Calculated properties

Within r²SCAN, rhombohedral KNbSe₃ (R3̄, rhombohedral) (remark: without LO-TO splitting) is found to have a highest Γ-point phonon frequency of 269 cm^-1.